Computed values

Q: What does r2SCAN give for polar orthorhombic (Pca21) Hf0.5Zr0.5O2 with Sr on 3.12% of the cation sites and W on 3.12% of the cation sites (stress-free, one quasi-random Hf15Zr15SrWO64 cell, uniform polarization reversal through the tetragonal structure) (remark: not checked against measurements; probably an upper bound)?
A: The switching barrier Eb is 43.5 meV per formula unit.

Q: What does r2SCAN give for polar orthorhombic (Pca21) Hf0.5Zr0.5O2 with N on 3.12% of the anion sites and compensating vacancies on 1.56% of the O sites ((111) film at 0% biaxial strain, one quasi-random Hf16Zr16O61N2 cell, uniform polarization reversal through the tetragonal structure) (remark: not checked against measurements)?
A: The switching barrier Eb is 51.2 meV per formula unit, the E_reversed − E_initial (dopants fixed in place) is 11.3 meV per formula unit and the ½ΔP on switching, c-axis component is 47.9 μC cm⁻².

Task: estimate the PBEsol result for cation-codoped polar orthorhombic Hf₀.₅Zr₀.₅O₂ containing Sc (12.5% of cation sites) and Mo (6.25% of cation sites) (unstressed, a single quasi-random Hf₁₃Zr₁₃Sc₄Mo₂O₆₄ supercell, uniform P reversal in which polar and spacer layers trade places) (remark: not checked against measurements; another path to the same state is lower).
Answer: switching barrier Eb 62.1 meV per formula unit

Task: estimate the PBEsol result for ZrO₂ (Pca2₁) (+3% biaxially strained (011) film, homogeneous polarization reversal by polar/spacer layer interchange) (remark: not checked against measurements).
Answer: switching barrier Eb 41.3 meV per formula unit and ½ΔP on switching, c-axis component 44.7 μC cm⁻²